Calculated properties

[GGA-PBE] MgYCaLi (F-43m): calculated density = 2.31 g/cm^3, energy above the lowest-energy combination of other phases = 83 meV atom⁻¹, energy of cohesion = 2.28 eV atom⁻¹, total DOS at the Fermi energy = 1.00 per eV per atom
[PET-OMATPES, in a cluster expansion on structures that the potential relaxed and DFT didn't] Ti2TaCo6Ge3 (P-3m1), pair: Co Ti: antisite concentration at 1000 K from a cluster expansion fitted to a machine-learned potential = 0.0 %, energy of ordering from the cluster expansion of a machine-learned force field = 280 meV atom⁻¹
[r²SCAN+rVV10] InPd2BaF (P4/nmm): magnetization M = 0.00 Bohr magnetons per atom
[r²SCAN] BeNi3Sc3Si2 (P-62m): volume = 14.3 Å³ per atom